Simulation summary

r²SCAN+rVV10 predicts that a surface Ti atom (bonded to 5 O, and to O of the adsorbate; 1.6 Å below the adsorbate-free surface's top heavy atom; one of 2 alike) beside intact adsorbed Si(nPr)(OMe)3 on OH-terminated anatase TiO$_2$(001) (4.7 terminal OH nm⁻²) (adsorbed at a surface density of 0.78 × 10¹⁴ per cm²) (remark: the real surface's full reconstruction is left out) has a min. Ti-O bond distance of 1.78 Å, a largest bond length d(Ti–O) of 2.02 Å and a Ti(surface)-O(adsorbate) bond distance of 2.04 Å.
r²SCAN+rVV10 predicts that a Ti atom (bonded to 4 O, and to 2 O of the surface) of intact adsorbed Ti(OiPr)4 on hydroxylated monoclinic HfO$_2$($\bar{1}$11) surface (2.3 terminal OH/nm², 2.3 bridging OH/nm²) (adsorbed at a surface density of 0.57 × 10¹⁴ per cm²) has a min. Ti-O bond distance of 1.78 Å, a largest bond length d(Ti–O) of 2.02 Å, a shortest Ti–O bond length to the surface of 2.13 Å, a longest adsorbate–surface Ti–O bond of 2.20 Å and a z − z(top heavy atom of the adsorbate-free surface) of 0.9 Å.